Computed values

* Y2Pd [Pnma], neutral Y vacancy, site 4c at 0.01 0.25 0.17, Y-rich: DFT (r2SCAN) E_f (unrelaxed) 2.51 eV, change in net magnetic moment 0.0 μ_B
* LiNbO3-type ZnSnO3 [R3c], neutral O vacancy, O-rich: DFT (r2SCAN) E_f (unrelaxed) 4.65 eV, change in net magnetic moment 0.0 μ_B
* N1 Zn1 Zr3 [Cmcm, no. 63], neutral Zr vacancy, Wyckoff position 8f (0, 0.37, 0.05), in the Zr-rich limit: DFT (r2SCAN) E_f (unrelaxed) 3.85 eV, change in net magnetic moment 0.0 μ_B
* Mo5B2P [I4/mcm], neutral B vacancy, B-rich: DFT (r2SCAN) E_f (unrelaxed) 1.80 eV, change in net magnetic moment 0.0 μ_B
* Ag2 B2 S3 Se1 [C2, no. 5], neutral Se vacancy, selenium chemical potential at its upper limit: DFT (r2SCAN) (remark: ends as Ag on Se's site beside a vacancy of Ag) E_f (unrelaxed) 3.97 eV, change in net magnetic moment 0.0 μ_B
* TiCu2P [I41/amd], neutral P vacancy, P-rich: DFT (r2SCAN) E_f (unrelaxed) 3.56 eV, change in net magnetic moment 0.0 μ_B
* Ge3 Ir2 Y3 [Cmcm, no. 63], neutral Y vacancy, Wyckoff position 8f (0, 0.41, 0.11), in the Y-rich limit: DFT (r2SCAN) E_f (unrelaxed) 4.25 eV, change in net magnetic moment 0.0 μ_B
* sigma-phase Ta2Al, neutral Al vacancy, lattice site 2a (0 0 0), μ_Al at the Al-rich limit: DFT (r2SCAN) E_f (unrelaxed) 3.67 eV, change in net magnetic moment 0.0 μ_B
* Ag2 Ba1 Cu1 O8 V2 [P-1, no. 2], neutral O vacancy, O-rich chemical potentials, position 2i, (x, y, z) = (0.27, 0.15, 0.11): DFT (r2SCAN) E_f (unrelaxed) 4.37 eV
* Ga2SiTe [I-42d], neutral Ga vacancy, Ga-rich: r2SCAN+rVV10 E_f (unrelaxed) 3.00 eV
* N7 O1 Ti8 [Fm-3m, no. 225], neutral Ti vacancy, in the titanium-rich limit, 24e position at fractional coordinates 0.26, 0, 0: DFT (r2SCAN) E_f (unrelaxed) 3.27 eV, change in net magnetic moment 0.0 μ_B
* 1T-platinum diselenide, neutral Pt vacancy, platinum chemical potential at its upper limit: r2SCAN+rVV10 E_f (unrelaxed) 3.53 eV, change in net magnetic moment 0.0 μ_B
* tetragonal trinickel phosphide, neutral P vacancy, phosphorus chemical potential at its upper limit: DFT (r2SCAN) E_f (unrelaxed) 3.37 eV, change in net magnetic moment 0.0 μ_B
* Cr2 Se4 Zn1 [Fd-3m, no. 227], neutral Zn vacancy, zinc chemical potential at its upper limit: DFT (r2SCAN) E_f (unrelaxed) 2.55 eV, change in net magnetic moment -2 μ_B
* Cu1 Na1 Te1 [P4/nmm, no. 129], neutral Cu vacancy, copper chemical potential at its upper limit: DFT (r2SCAN) E_f (unrelaxed) -0.26 eV
* B6 O12 Se1 Zn4 [I-43m, no. 217], neutral B vacancy, boron chemical potential at its upper limit: DFT (r2SCAN) E_f (unrelaxed) 12.16 eV, change in net magnetic moment 1 μ_B